Computed values

compound & symmetry & case & functional & remark & result \\
\hline
Si$_{4}$C$_{3}$Ge & Pmm2 & at 12 GPa & v2-sregTM & - & calculated band gap E$_{g}$ 0.00 eV \\
LuSc$_{3}$Zn$_{2}$In$_{2}$ & I4mm & - & r2SCAN & - & formation enthalpy -0.48 eV/atom \\
HfV$_{4}$W & F-43m & - & PBEsol+SOC & - & density of states within about 0.2 eV of the Fermi energy 1.390 states/eV per atom \\
Mg2Sn2P3Sb & C2 & - & HSE06 & - & highest zone-center phonon frequency of the computed cell 352.2 cm-1 \\
BeCdZn2Te4 & Cm & - & HSE06 & - & density ρ 5.515 g cm⁻³; ⟨d$_{NN}$⟩ 2.576 Å; a 14.39 Å; unit-cell parameter b 4.313 Å; c lattice constant 7.509 Å; ∠(a, c) of the conventional cell 99.74 degrees \\
Ti$_{4}$CuC$_{2}$Sb & P-6m2 & - & HSE06 & doubtful: it includes the strain energy of another functional's geometry & formation enthalpy -0.62 eV/atom \\
KAsTe$_{2}$ & R3m & - & PBEsol & - & elastic constant C$_{13}$ 20.34 GPa; elastic constant C$_{33}$ 56.12 GPa; elastic constant C$_{44}$ 18.03 GPa; Hill-averaged Poisson ratio 0.267; isotropic aggregate V$_{P}$ 3.416 km/s; transverse elastic wave velocity in the polycrystal 1.926 km/s \\
Sr$_{2}$SnO$_{3}$Se & Ama2 & - & HSE06 & - & volume per atom 20.7 Å³/atom \\
BeCd3S4 & P-43m & - & BLYP+D3(BJ) & - & static dielectric constant ε$_{0}$ 9.4 \\
TaNbAsP$_{3}$ & P1 & - & RPA@r2SCAN & - & energy of mixing ΔE$_{mix}$ (reference states: TaNbAs$_{4}$ and TaNbP$_{4}$, both in space group Cm) 7.887 meV per atom \\
AgCuZnSiS$_{4}$ & I-4 & - & HSE03+SOC & - & elastic constant C$_{13}$ 58.31 GPa; elastic constant C$_{33}$ 95.97 GPa; elastic constant C$_{44}$ 36.24 GPa; Hill-averaged Poisson ratio 0.326; isotropic aggregate V$_{P}$ 5.131 km/s; transverse elastic wave velocity in the polycrystal 2.609 km/s \\
Ag2CuVTe4 & P-42m & - & OFR2 & - & harmonic mean of the directional hole effective masses 0.547 m₀ \\
SiWO$_{5}$ & Amm2 & - & HSE06 & doubtful: it includes the strain energy of another functional's geometry & formation enthalpy -2.04 eV/atom \\
La3GeS2 & P-3m1 & - & HSE06 & - & formation enthalpy -1.89 eV/atom \\
TaNi$_{6}$Si$_{4}$ & P-6m2 & - & PBEsol & - & volume per atom 11.7 Å³/atom \\
SrRu$_{2}$O$_{6}$ & P-31m & - & PET-MAD-S 1.6 (machine-learned potential) & - & lowest optical-branch frequency at the BZ center (negative for an imaginary mode) 113.8 cm-1 \\